First-principles data

B2 RuAl ((001) biaxial strain, ε∥ = +2.4%, ε⊥ = 0) was studied in MACE-MPA-0 (machine-learned potential), where its energy relative to the unstrained cell equals 20.90 meV/atom and its mean in-plane stress, positive in tension equals 9.616 GPa.